Simulation summary

Crystal & System & Functional & Remark & Result \\
\hline
indium on the hafnium site near the interface of a-HfO$_{2}$ on a-In$_{3}$GaZn$_{2}$O$_{8}$ & at a depth of 5.7 Å in amorphous HfO$_{2}$ from interface 1, 6-fold coordinated by O & HISS & one site in one model; the glass itself may hold the carrier; the same calculation in HSE06 missed its lab check & defect level (0/-1) above E$_{V}$ of a-In$_{3}$GaZn$_{2}$O$_{8}$ 0.24 eV \\
oxygen interstitial near the heterointerface of an amorphous Al$_{2}$O$_{3}$ film on amorphous In$_{3}$GaZn$_{2}$O$_{8}$ & depth 7.3 Å in a-In$_{3}$GaZn$_{2}$O$_{8}$ from interface 2, q = +2: 1 In, 1 O and 1 Zn neighbours, q = -2: 2 In and 2 Zn neighbours & HISS & one site in one model; not converged with the cell's size; the same calculation in HSE06 missed its lab check & defect level (+2/0) above E$_{V}$ of a-In$_{3}$GaZn$_{2}$O$_{8}$ 1.49 eV \\